Simulation summary

Calculations on the (111) surface of half-Heusler MgCuSb (space group F-43m) (ending in Sb over Cu) with r2SCAN meta-GGA yield a work function of 5.32 eV. Calculations on a NiTi4S8(20-1) slab (space group C2/m, No. 12) (terminated by Ni over 4 S) with r2SCAN meta-GGA yield a work function of 4.63 eV. Calculations on a CoSi2(001) slab (space group Cmce, No. 64) (terminated by 2 Si over Si) with r2SCAN meta-GGA yield a work function of 4.77 eV. When CoSi2 (Fm-3m) is measured, the work function is 4.55 eV (polycrystal). With r2SCAN meta-GGA, we obtain for a PdTe(10-11) slab (space group R3m, No. 160) (terminated by 2 Te over 2 Pd) a work function of 4.90 eV. With r2SCAN meta-GGA, we obtain for a SmAu3Al7(01-12) slab (space group R-3c, No. 167) (terminated by Al over Al and AuAl) a work function of 4.00 eV. Calculations on the (001) surface of CuMnFeS4 (space group P4122) (ending in S over MnFeS2) with r2SCAN meta-GGA yield a work function of 5.65 eV. With r2SCAN meta-GGA, we obtain for a ScFe4Al(100) slab (space group F-43m, No. 216) (terminated by half a layer of Fe over Sc) a work function of 3.67 eV. Calculations on the (0001) surface of Ba4Mn3ScO12 (space group R-3m) (ending in half a plane of Sc over 3 O) with r2SCAN meta-GGA yield a work function of 3.34 eV. Calculations on a DyCu4Au(100) slab (space group F-43m, No. 216) (terminated by 2 Cu over Au) with r2SCAN meta-GGA yield a work function of 4.21 eV. Calculations on the (001) surface of Sc2Mg2AgAu2Zn (space group P-4m2) (ending in half a plane of AgAu over ScMg) with r2SCAN meta-GGA yield a work function of 4.05 eV. Calculations on a Ba3MoN3(10-11) slab (space group P63/m, No. 176) (terminated by Ba over Ba and N) with r²SCAN+rVV10 yield a work function of 2.25 eV. With r2SCAN meta-GGA, we obtain for the (011) surface of LiEu2IrO6 (space group P21/c) (ending in 2 Li over O) a work function of 3.27 eV. With r2SCAN meta-GGA, we obtain for the (100) surface of Au2ZrAl (space group Fm-3m) (ending in 2 Au over ZrAl) a work function of 4.83 eV. With r2SCAN meta-GGA, we obtain for an YCu4Au(110) slab (space group F-43m, No. 216) (terminated by YCu2Au over 2 Cu) a work function of 3.39 eV. With r2SCAN meta-GGA, we obtain for a Hf4C3O(110) slab (space group Cmmm, No. 65) (terminated by half a layer of CO over 2 Hf) a work function of 4.86 eV. With r2SCAN meta-GGA, we obtain for a BaNi9P5(0001) slab (space group P63/mmc, No. 194) (terminated by P over 3 Ni) a work function of 4.97 eV.